Calculated properties

triclinic Ta48Ge15Sb (space group #1)
functional: r2SCAN meta-GGA
formation energy from the elements: -0.3 eV atom⁻¹

cubic Cs3AsSe3 (space group #198), (100) surface plane
functional: r²SCAN+rVV10
ionization potential (semilocal DFT): 3.87 eV
electron affinity Eea calculated with a semilocal XC functional: 1.57 eV

WCo (space group P63/mmc)
functional: r2SCAN meta-GGA
formation energy from the elements: 0.1 eV atom⁻¹

Mo2AlC MAX phase
functional: r2SCAN meta-GGA
mass per unit volume: 7.26 g/cm³
ΔE vs. competing phases: 65 meV atom⁻¹
cohesive energy of the solid: 5.79 eV atom⁻¹
DOS(EF): 0.43 per eV per atom

Ca2SnSe3 (space group C2/c), interstitial H
functional: the study of a defect (r²SCAN, against HSE06's band edges)
ΔEf of the defect at midgap under optimal growth conditions for its formation: 1.67 eV

tetragonal MgHgSi2P4 (space group #82)
functional: DD-RSH-CAM with spin-orbit coupling
calculated lowest direct band-to-band transition energy minus band gap in DD-RSH-CAM: 0.00 eV

monoclinic Na2Sr3(O2)4 (space group #12)
functional: r2SCAN meta-GGA
depth of the hole polaron level: 2.60 eV
hole self-trapping energy: 1.08 eV

rhombohedral Sr3AgAsO6 (space group #167), (11-20) surface plane
functional: r2SCAN meta-GGA
surface energy σ: 1.0 J m-2

BiTe (space group P-3m1)
functional: r2SCAN meta-GGA
mass per unit volume: 7.70 g/cm³
ΔE vs. competing phases: 3 meV atom⁻¹
cohesive energy of the solid: 2.50 eV atom⁻¹
DOS(EF): 0.02 per eV per atom
experiment: density 8.23 g/cm³ (tsumoite)

orthorhombic V4Mo3Tc (space group #47)
functional: r2SCAN meta-GGA
shear modulus G: 61 GPa
Young's modulus: 169 GPa

trigonal Zr28Ti8In9Pb3C20Bi8As (space group #156)
functional: r2SCAN meta-GGA
formation energy from the elements: -0.7 eV atom⁻¹

Ag20Bi2RhThF32 (space group I-42m)
functional: r2SCAN meta-GGA
volume: 15 A^3/atom